Simulation summary

[a mean-field microkinetic model on optB88-vdW//rev-vdW-DF2 (worse than guessing on published processes)] AB-type thermal ALD of CoSi₂ (A = Co(acac)2, B = SiH₃CH₃) on the Co,Si-terminated CoSi₂(110) surface, doses: 10 Pa for 2 s then 100 Pa for 10 s, with 5 s purges, acac: acetylacetonate (remark: this model missed its lab check; the model has no sink for the precursor's carbon, so any that stays limits growth; no growth of CoSi2, with solid SiC favoured; that may be false, as this functional puts deposition too far uphill): net Co growth per cycle (300 °C) = 0.00 atoms/nm², net Si growth per cycle (300 °C) = 0.00 atoms/nm²
[a mean-field microkinetic model on optB88-vdW//rev-vdW-DF2 (worse than guessing on published processes)] thermal ALD of Co on Co(0001) from Co(tmeda)Cl2, then N2O, doses: 10 Pa for 2 s then 100 Pa for 10 s, with 5 s purges, tmeda: tetramethylethylenediamine (remark: this model missed its lab check; the model has no sink for the precursor's carbon, so any that stays limits growth; no growth of Co, with solid C favoured; that may be false, as this functional puts deposition too far uphill): net Co growth per cycle (100 °C) = 0.00 atoms/nm²